{"compound": "cubic diamond (C)", "system": "substitutional silver dopant (Ag_C), charge 0, spin 3/2, about Td symmetry, nucleus: C with 4 C at 1.54 to 1.56 Å, 2.96 Å from the atom with the most spin, mean of 12 alike", "method": "PBEsol on HSE06 geometries", "isotropic HFCC for ¹³C [MHz]": 3.03, "axial component b of the carbon-13 hyperfine tensor (A∥ = a + 2b) [MHz]": -0.38, "spin-up minus spin-down electron count in the atom's Voronoi cell [electrons]": 0.015}
{"compound": "amorphous indium gallium zinc oxide with an atomic ratio of In:Ga:Zn = 2:1:3", "system": "Zn atom (bonded to 5 O; to 4 O without the defect; 2.19 Å from the defect) at an O vacancy (charge +2; the missing O was bonded to 2 Ga and 1 Zn; nearest metals Ga at 1.4 Å, Zn at 2.2 Å, Ga at 2.5 Å, Zn at 2.7 Å and Zn at 2.8 Å)", "method": "r2SCAN meta-GGA", "remark": "such values missed their lab check; a learned potential made the glass; includes a lasting rearrangement of the glass", "⁶⁷Zn quadrupolar coupling constant C_Q [MHz]": 10.9, "quadrupolar asymmetry parameter η_Q": 0.18}
{"compound": "inward migration of oxygen at the Co/Si-terminated (110) surface of CoSi2", "system": "O overlayer of areal density 4.9 nm⁻² (4 atoms per cell), most weakly held atom penetrating from its optimal site on the surface to its optimal site no more than 2.15 Å beneath it, remainder left adsorbed", "method": "RPBE + harmonic transition-state theory on rescaled rev-vdW-DF2 geometries and vibrations", "remark": "not checked against measurements", "log₁₀(k/s⁻¹) at 200 °C": -19.2, "log₁₀(k/s⁻¹) at 300 °C": -13.6, "log₁₀(k/s⁻¹) at 400 °C": -9.7}
{"compound": "In-Ga-O in the amorphous phase (In:Ga at. ratio 1:5)", "system": "O atom (bonded to 3 Ga; 3.30 Å from the defect) at an O vacancy holding two H (charge 0; as two H on metals; the missing O was bonded to 3 Ga; nearest metals Ga at 2.0 Å, Ga at 2.1 Å, Ga at 2.5 Å, Ga at 3.4 Å and In at 3.5 Å)", "method": "HSE06 on r2SCAN geometries", "remark": "such values missed their lab check; a learned potential made the glass", "¹⁷O C_Q [MHz]": 6.70}
{"compound": "H-terminated Si(100)-(2×1) with one H per dimer atom", "system": "reaction Si-H* + Co(iPr-amd)2 → Si-Co(iPr-amd)* + HiPr-amd (ligand exchange on a hydrogen-ended surface; iPr-amd = N,N'-diisopropylacetamidinato), 1.18 nm² simulation cell", "method": "transition-state theory on HSE06-D3(BJ)//r2SCAN+rVV10", "remark": "not checked against measurements; crowded by its periodic images; the products lie above the transition state", "log10 of the rate constant in s⁻¹ from the adsorbed state at 100 °C": 4.5, "log10 of the rate constant in s⁻¹ from the adsorbed state at 200 °C": 6.3, "log10 of the rate constant in s⁻¹ from the adsorbed state at 300 °C": 7.5, "log10 of the rate constant in s⁻¹ from the adsorbed state at 400 °C": 8.3}
{"compound": "(101) surface of α-cristobalite SiO2 with 4.9 Q³ silanols per nm²", "system": "reaction O-GeH3* + H2O → O-GeH2(OH)* + H2 (co-reactant's ligand exchange; following O-H* + Ge2H6 → O-GeH3* + GeH4; the grafted Ge is bonded to one O of the surface; GeH3 = germyl), computational cell spanning 1.63 nm^2", "method": "transition-state theory on HSE06-D3(BJ)//r2SCAN+rVV10 with a CCSD(T) cluster correction", "remark": "r2SCAN+rVV10 missed its lab check on barriers", "log10 of the rate constant (s⁻¹) for reaction from the adsorbed state at 300 °C": -7.8, "log10 of the rate constant (s⁻¹) for reaction from the adsorbed state at 400 °C": -5.1}
{"compound": "h-BN", "system": "vacancy–magnesium complex (V_N–Mg_B), at the measured lattice, charge +1, spin 1/2, about Cs symmetry, nucleus: N with 3 B at 1.44 Å, 2.44 Å from the atom with the most spin, mean of 2 alike", "method": "r2SCAN on HSE06 geometries", "remark": "in a test radical the isotropic part was over 25% off the all-electron value", "a_iso(¹⁴N) [MHz]": 5.66, "nitrogen-14 anisotropic hyperfine parameter (A∥ − a)/2 [MHz]": 1.86}
{"compound": "wurtzite Zn0.67Mg0.33O with 16.7% Sr on the cation sublattice", "system": "no applied stress, one SQS realization with cell contents Zn24Mg16Sr8O48", "method": "r2SCAN+rVV10", "mean atomic charge of Zn from Bader analysis [e]": 1.25, "mean atomic charge of Mg from Bader analysis [e]": 1.73, "mean atomic charge of Sr from Bader analysis [e]": 1.53, "mean atomic charge of O from Bader analysis [e]": -1.46}
{"compound": "clean monoclinic HfO2(-111) slab", "system": "F atom (bonded to Cl, and to Hf of the surface; F-Cl 1.85 Å, F-surface Hf 2.29 Å) of intact adsorbed ClF3, 0.76 nm⁻² coverage", "method": "PBEsol ΔSCF on r2SCAN+rVV10 geometries", "remark": "not checked against measurements; at best metastable, as a reacted form is lower; less sure, as electrons probably drifted into a level that the hole pulls down", "F 1s BE relative to that of F bound to Cl in ClF3 vapor (1.71 Å from the adjacent heavy atom) [eV]": -2.10}
{"compound": "interface model of orthorhombic Hf0.5Zr0.5O2(100) on a-SiO2", "system": "O vacancy with added N (charge +1; 0.6 Å into the orthorhombic Hf0.5Zr0.5O2 from the interface; nearest its centre are N at 0.0 Å, O at 1.5 Å and Zr at 2.0 Å) in a stack", "method": "PBEsol on HSE06 geometries", "remark": "atoms' shifts narrowly missed their lab check; one small model of the interface; the alloy is an ordered stand-in; includes a wider rearrangement of the stack", "defect-induced initial-state ΔE_B(O 1s) for one atom at a distance of 1.5 Å from the defect center [eV]": 1.76, "defect-induced initial-state ΔE_B(Zr 3d) for one atom at a distance of 2.0 Å from the defect center [eV]": 0.18, "defect-induced initial-state ΔE_B(Hf 4f) for one atom at a distance of 2.1 Å from the defect center [eV]": 0.11, "defect-induced initial-state ΔE_B(Si 2p) for one atom at a distance of 2.5 Å from the defect center [eV]": 0.50, "defect-induced initial-state ΔE_B(O 1s) for one atom at a distance of 2.6 Å from the defect center [eV]": 0.26, "defect-induced initial-state ΔE_B(O 1s) for one atom at a distance of 2.7 Å from the defect center [eV]": 0.30}
{"compound": "an extra H atom in amorphous W64B20N16", "system": "in one cell, at the highest saddle of the easiest endless path, with nearby atoms W 1.86, B 1.93, W 1.94, W 2.22, W 2.35 Å away, without zero-point energy", "method": "r2SCAN meta-GGA", "remark": "not checked against measurements; for H in metallic glasses such barriers are mostly above the measured ones; a learned potential made the glass", "energy barrier to permeation per permeating atom measured from gas-phase H2 [eV]": 0.80, "diffusivity activation energy (E_a) [eV]": 0.89}
{"compound": "gaseous SnH2(NH3)", "system": "name: amminedihydridotin", "method": "G0W0@ωB97X-D3(BJ)//ωB97X-D3(BJ)", "remark": "not checked against measurements", "electron binding energy of occupied level 2, numbered downward from the highest with degenerate levels taken together [eV]": 10.0, "electron binding energy of occupied level 3, numbered downward from the highest with degenerate levels taken together [eV]": 12.3, "electron binding energy of occupied level 4, numbered downward from the highest with degenerate levels taken together [eV]": 15.6, "electron binding energy of occupied level 5, numbered downward from the highest with degenerate levels taken together [eV]": 18.4, "electron binding energy of occupied level 6, numbered downward from the highest with degenerate levels taken together [eV]": 29.4}
{"compound": "near-interfacial germanium vacancy in a SiO2/Si0.75Ge0.25 heterostructure ((110) orientation, Si0.75Ge0.25 strained to match Si)", "system": "2.8 Å into the Si0.75Ge0.25 from interface 1, at a site bonded to 4 Si, Fermi level at the VBM of Si0.75Ge0.25, against Ge", "method": "HISS", "remark": "one site in one model; not checked against measurements", "formation energy of the -1 charge state [eV]": 5.19}
{"compound": "CH2-bridged OSG (SiCOH) with CH2 at 25% of the bridging sites (modeled as Si32C16O48H32)", "system": "reaction Si-C + HBr → Si-Br + H-C of one molecule with one Si-C bond, attack at the Si of one SiO2C2 unit, 1.87 Å bond picked for low final-state energy, leaving C attached to 2 H and 2 Si at 103°, 114° and 116° to this bond", "method": "r2SCAN+rVV10", "remark": "the glass is a bond-switching model; other bonds change too", "transition-state ΔZPE with respect to the free molecule and the bare glass [eV]": 0.07}
{"compound": "reaction 1/2 [Cu(Me-amd)]2(g) + 7/2 [AlH(CH3)2]2(g) → CuAl2(s) + Al(Me-amd)(CH3)2(g) + 4 Al(CH3)3(g) + 7/2 H2(g)", "system": "Me-amd: N,N'-dimethylacetamidinate", "method": "optB88-vdW//rev-vdW-DF2", "remark": "this method missed its lab check, putting depositions too far uphill", "ΔE_elec of reaction [eV]": 0.18, "reaction Gibbs energy at 200 °C with all gaseous species at partial pressures of 1 bar [eV]": -3.16, "reaction Gibbs energy at 300 °C with all gaseous species at partial pressures of 1 bar [eV]": -3.80, "reaction Gibbs energy at 400 °C with all gaseous species at partial pressures of 1 bar [eV]": -4.44}
{"compound": "the reaction Ni(tmeda)Cl* → Ni(tmeda)* + Cl* on Ni(111)", "system": "tmeda: tetramethylethylenediamine", "method": "r2SCAN+rVV10//rev-vdW-DF2", "remark": "this method puts whole depositions too far uphill", "reaction energy at infinite separation of the adsorbed species [eV]": -0.07}
{"compound": "clean Mo(110) surface", "system": "band of the C-H stretch of CH2 bonded to C and three Mo (the higher in wavenumber of 2 such; one mode per cell) at the reacting site after the step Et* → CH2=CH2* + H* (earlier: Et is adsorbed alone), slab model with a cell area of 1.1 nm²", "method": "DFT (PBEsol)", "remark": "the product may have lower forms", "average length of the stretching bonds [angstrom]": 1.109}
{"compound": "hydroxylated α-Al2O3(1-102) (4.1 terminal OH/nm², 4.1 bridging OH/nm²)", "system": "surface O atom (bonded to H and Al, and to Hf of the adsorbate; accepting an H bond from O; level with the adsorbate-free surface's top heavy atom) beside intact adsorbed HfCl4, 0.82 nm⁻² coverage", "method": "PBEsol ΔSCF on r2SCAN+rVV10 geometries", "remark": "its lab check passed, but had no case like this; a bond of the surface opens", "BE(O 1s) relative to E_vac of the surface prior to adsorption (single-line experimental calibration) [eV]": 536.82, "O 1s relative binding energy (substrate line set to zero) [eV]": 0.96}
{"compound": "Ru(0001) slab with an ordered (2×2) overlayer of O adatoms in threefold hcp positions (¼ monolayer)", "system": "surface O atom (bonded to 2 Ru, and to Si of the adsorbate; 0.6 Å above the adsorbate-free surface's top heavy atom) beside reacted SiH2(NEt2)2 (split into C8H20N2Si (on O and Ru) and 2 × H (on Ru)), 0.57 nm⁻² coverage", "method": "r2SCAN+rVV10", "remark": "other products may be lower", "shortest O–Ru bond length [angstrom]": 2.10, "maximum O–Ru bond length [angstrom]": 2.26, "length of the O-Si bond to the adsorbed species [angstrom]": 1.70}
{"compound": "non-crystalline InGaZnO4 formed by cooling at 3 kelvin per picosecond", "system": "Ga atom (bonded to 4 O; 3.60 Å from the defect) at an O vacancy with one H 2.4 Å away (charge -1; as H on metal; the missing O was bonded to 2 Ga and 1 Zn; the metals nearest to the vacant site are Zn at 1.4 Å, Ga at 1.4 Å, Ga at 2.0 Å, Zn at 3.4 Å and Zn at 3.7 Å)", "method": "LAK on r2SCAN geometries", "remark": "such values missed their lab check; a learned potential made the glass; it may ionize in a larger cell; metals trap two of the electrons, and in HSE06 such forms are almost never as stable as charge +1", "⁷¹Ga quadrupolar coupling constant C_Q [MHz]": 30.2}
{"compound": "Si0.5Ge0.5(100)-(2×1) slab whose dimer atoms each carry one Cl", "system": "C atom (in C6H16NSi; bonded to H, N and 2 C; one of 2 alike) of reacted SiH3(NiPr2) (split into C6H16ClNSi (with Cl from the slab, with no bond to the surface) and H (on Ge)), 0.82 nm⁻² coverage", "method": "r2SCAN on r2SCAN+rVV10 geometries", "remark": "one random arrangement of the alloy; other products may be lower", "ground-state q_Bader(C) [e]": 0.41, "Bader charge of C with the core hole (hole charge included) [e]": -0.70, "change in adsorbate Bader electron population from the ground state to the core-hole state (overestimates electron transfer)": 0.07}
{"compound": "otherwise clean (110)-oriented InSb surface", "system": "reaction Cl* → Cl(g) (desorption of a radical) at a surface In atom, one Sb neighbor left uncapped, A_cell = 1.80 nm²", "method": "HSE06-D3(BJ)//r2SCAN+rVV10", "remark": "not checked against measurements; its electronic state is in doubt", "E_desorption [eV]": 2.55}
{"compound": "Ta replacing Al at the coincidence interface of RuAl(110) with O-terminated α-quartz SiO2(0001)", "system": "solute coverage 1 atom per 1.26 nm², 10:6 coincidence cell, 0° rotation, SiO2 strained 1.1% and -1%", "method": "RPBE", "remark": "not checked against measurements; an idealized interface, with no sites tried inside the SiO2; the partner has distorted; the host has moments that may be an artifact; the interface was relaxed in a higher electronic state", "solute segregation energy to the energetically preferred site from a substitutional site in bulk RuAl (negative if bound) [eV]": 0.44}
{"compound": "H interstitial in amorphous Ga-Sn-O (Ga:Sn = 1:1)", "method": "DD-PBE0", "remark": "a learned potential made the glass; leaves out levels buried in the valence band", "SD over sites of the filled KS level of H, q = -1 [eV]": 0.24}
{"compound": "MoH2Cp2 adsorbed on Mo/Si-terminated tetragonal MoSi2(110)", "method": "rev-vdW-DF2", "remark": "this method missed its lab check on binding energies", "harmonic-oscillator adsorption free energy at 10 Pa, 200 °C [eV]": -1.55, "harmonic-oscillator adsorption free energy at 10 Pa, 300 °C [eV]": -1.28, "harmonic-oscillator adsorption free energy at 10 Pa, 400 °C [eV]": -1.01}
{"compound": "the reaction N2H4* → NH2NH* + H* on Rh(211) precovered with 1.7 (Cp) per nm²", "system": "1.78 nm² cell", "method": "harmonic transition-state theory on RPBE//rev-vdW-DF2", "remark": "the search may have missed a lower arrangement of the layer; any barrier to entering the layer is left out", "log10(reaction probability per collision from the gas) at 300 °C, site blocking by the layer ignored": -4.4}
{"compound": "Ti", "space_group": "P63/mmc", "system": "P migration by the interstitial mechanism, at the highest saddle for diffusion within the (001) plane, P next to 6 Ti, host Ti displaced off the lattice sites", "method": "r2SCAN meta-GGA", "remark": "rough, from a coarse k-mesh", "defect relaxation volume [Å³]": 17.7}
{"compound": "bare rutile GeO2(110)", "system": "reaction Ge(acac)4* + 4 H* (on O) → Ge vacancy holding 4 H + Ge(acac)4(g) at a top Ge atom (originally bonded to 5 O), 1.43 nm² cell", "method": "HSE06-D3(BJ)//r2SCAN+rVV10", "remark": "not checked against measurements; crowded by its periodic images; sensitive to the slab's thickness", "energy cost of releasing the etch product from the surface into the gas phase [eV]": 3.36}
{"compound": "amorphous indium gallium zinc oxide with an atomic ratio of In:Ga:Zn = 1:1:4", "system": "Zn atom (bonded to 6 O; to 5 O without the defect; 2.76 Å from the defect) at interstitial H (charge -1; as a hydroxyl; nearest metals Zn at 2.5 Å, Zn at 2.7 Å, Zn at 2.8 Å, Zn at 2.8 Å and Ga at 3.0 Å)", "method": "r2SCAN meta-GGA", "remark": "not checked against measurements; a learned potential made the glass; metals trap two of the electrons, and in HSE06 such forms are almost never as stable as charge +1; without the cell's charged background, about 0.2 eV higher per unit of positive charge; with the core hole its sign may differ", "ΔE_B(Zn 1s, initial state) with respect to the pristine-film Zn average [eV]": -0.48, "initial-state chemical shift of the Zn 1s XPS binding energy from the same atom's defect-free value [eV]": -0.16}
{"compound": "interstitial N in the subsurface of Si-terminated PtSi(011)", "system": "axes b < a < c, 1.3 N atoms/nm², most stable site 2.37 to 4.73 Å deep", "method": "r2SCAN+rVV10 on rescaled rev-vdW-DF2 geometries", "remark": "the same calculation in rev-vdW-DF2 missed its lab check on pure metals; reference state: metastable, as a structure with a displaced host atom lies lower", "energy referenced to nitrogen adsorbed on the surface [eV]": 0.18}
{"compound": "H* on O-precovered, Si-terminated tetragonal WSi2(112) (7.2 O/nm²)", "system": "periodic surface cell of 1.24 square nanometres", "method": "rev-vdW-DF2", "remark": "the surface itself rearranges; the layer rearranges into a lower form than its reference; the search may have missed a lower arrangement of the layer; may include a further rebuilding of the surface", "Bader charge on the adsorbate (net) [e]": -0.60, "change in work function due to adsorption [eV]": 0.11, "ω_max of the adsorbate (harmonic) [cm⁻¹]": 2071}
{"compound": "HfSiO4 glass", "system": "reaction Si-O + CH3OH → Si-OCH3 + H-O of one molecule with one Si-O bond, at one 1.62 Å bond between the attacked Si (bonded to 4 O) and the leaving O (bonded to 1 Si and 2 Hf, at 93° and 171° to the bond), selected for its low transition state", "method": "transition-state theory on r2SCAN+rVV10", "remark": "not checked against measurements; a learned potential made the glass; other bonds change too; may be several orders of magnitude too high; the search is unsure in glasses with a metal; the highest of 2 saddles; the attacked bond doesn't fully break; a higher saddle may lie on the way; no tunnelling or back reaction", "log₁₀ k_eff (effective rate per bond in s⁻¹, equilibrium with 1 bar gas, 25 °C)": -7.9}